DFT results

- amorphous SiO2 after drying, with 1.4 free OH/nm² and exposed, strained Si centers, surface Si atom (bonded to H and 3 O; 1.4 Å below the adsorbate-free surface's top heavy atom) beside reacted Si2H6 (split into H5Si2 (on O) and H (on Si)), coverage 0.69 per nm²: PBEsol ΔSCF on r2SCAN+rVV10 geometries (remark: its lab check passed, but had no case like this; one small patch, and a learned potential made the glass; the surface is metastable, as it has a lower form; other products may be lower) Si 2p3/2 core ionization energy (relative to the vacuum level of the surface with no adsorbate, calibrated using one experimental peak) 108.33 eV, silicon 2p3/2 core-electron binding energy shift (ΔCEBE) from the same level in the substrate -0.25 eV
- bare NiSi(010), in the setting Pnma, whose b is the shortest axis, surface Si atom (bonded to 4 Ni and Si, and to F of the adsorbate; 0.1 Å above the adsorbate-free surface's top heavy atom; one of 2 alike) beside reacted WF6 (split into F5W (on Si) and F (on Si)), coverage 0.89 per nm²: PBEsol ΔSCF on r2SCAN+rVV10 geometries (remark: its lab check passed, but had no case like this; the thin slab distorts; the surface is metastable, as it has a lower form; other products may be lower) EB(Si 2p3/2) (EF = 0, calibrated to one experimental line) 100.16 eV, silicon 2p3/2 core-electron binding energy shift (ΔCEBE) from the same level in the substrate 0.40 eV
- bare Mo(110), Si atom (in C4H12NSi; bonded to N and 2 C, and to 2 Mo of the surface) of reacted SiMe3(NMe2) (split into C4H12NSi (on Mo) and CH3 (on Mo)), coverage 0.89 per nm²: PBEsol ΔSCF on r2SCAN+rVV10 geometries (remark: its lab check passed, but had no case like this; other products may be lower) EB(Si 2p3/2) (EF = 0, calibrated to one experimental line) 100.35 eV
- (OH + H)/Si(100)-(2×1) (one pair per dimer, all OH on one side of the row), surface Si atom (bonded to H and 2 Si, and to F of the adsorbate; 1.5 Å below the adsorbate-free surface's top heavy atom) beside reacted F2 (split into 2 × F (on Si)), coverage 0.85 per nm²: HSE06 ΔSCF on r2SCAN+rVV10 geometries (remark: other products may be lower) Si 2p3/2 core ionization energy (relative to the vacuum level of the surface with no adsorbate, calibrated using one experimental peak) 105.00 eV, silicon 2p3/2 core-electron binding energy shift (ΔCEBE) from the same level in the substrate 1.32 eV
- β-Si3N4(0001) surface with 6.0 NH2 and 6.0 NH groups per nm², Si atom (in H2ISi; bonded to 2 H and I, and to N of the surface) of the adsorbed product of the step N-H* + SiH2I2 → N-SiH2I* + HI, coverage 0.67 per nm²: r2SCAN ΔSCF on r2SCAN+rVV10 geometries (remark: its lab check passed, but had no case like this; the product may have lower forms) Si 2p3/2 core ionization energy (relative to the vacuum level of the surface with no adsorbate, calibrated using one experimental peak) 105.66 eV, silicon 2p3/2 core-electron binding energy shift (ΔCEBE) from the same level in the substrate 0.99 eV, Si 2p3/2 BE shift from the substrate line (initial-state part only) 0.77 eV, relaxation contribution to the Si 2p3/2 chemical shift with respect to the substrate peak 0.22 eV
- CoSi2(111) without adsorbates, its outer trilayer consisting of one Co plane between two Si planes, surface Si atom (bonded to Co, and to F and N of the adsorbate; 0.6 Å above the adsorbate-free surface's top heavy atom) beside reacted NF3 (split into N (on Co and Si) and 3 × F (on Si)), coverage 0.91 per nm²: r2SCAN ΔSCF on r2SCAN+rVV10 geometries (remark: its lab check passed, but had no case like this; other products may be lower) EB(Si 2p3/2) (EF = 0, calibrated to one experimental line) 100.38 eV, silicon 2p3/2 core-electron binding energy shift (ΔCEBE) from the same level in the substrate 0.99 eV, Si 2p3/2 BE shift from the substrate line (initial-state part only) 0.50 eV, relaxation contribution to the Si 2p3/2 chemical shift with respect to the substrate peak 0.49 eV
- α-Al2O3 (0001) (hydroxylated, bridging OH: 15.3 nm⁻²), Si atom (in C8H11O2Si; bonded to 2 O and C, and to O of the surface) of the adsorbed product of the step O-H* + SiPh(OMe)3 → O-SiPh(OMe)2* + MeOH, coverage 0.73 per nm²: r2SCAN ΔSCF on r2SCAN+rVV10 geometries (remark: its lab check passed, but had no case like this; the product may have lower forms) Si 2p3/2 core ionization energy (relative to the vacuum level of the surface with no adsorbate, calibrated using one experimental peak) 106.31 eV
- pristine Ru(0001), Si atom (in C4H11OSi; bonded to O and 2 C, and to 2 Ru of the surface) of reacted SiMe3(OEt) (split into C4H11OSi (on Ru) and CH3 (on Ru)), coverage 0.99 per nm²: r2SCAN ΔSCF on r2SCAN+rVV10 geometries (remark: its lab check passed, but had no case like this; other products may be lower) EB(Si 2p3/2) (EF = 0, calibrated to one experimental line) 99.87 eV